Q: What does r2SCAN+D3(BJ) give for Ti₂Cl₃Br₃ (Amm2) (+1.5% biaxial strain parallel to (010))?
A: The longest Br bond length in the first coordination shell is 2.590 angstrom and the εzz (z normal to the (010) plane) is -0.683 %.

Task: estimate the HSE06+D3 result for AlBrI2 (P-1).
Answer: longest Br bond length in the first coordination shell 2.251 angstrom

Q: What does HSE06+D3 give for C₁₀H₁₀Br₆IN₂P (C2/m) (at a pressure of 2 GPa)?
A: The longest Br bond length in the first coordination shell is 2.351 angstrom and the change in cell volume is -13.09 %.

Q: What does r2SCAN+rVV10 give for PdSBr (C2/m) (+3% biaxial strain parallel to (001))?
A: The longest Br bond length in the first coordination shell is 2.507 angstrom and the εzz (z normal to the (001) plane) is -2.292 %.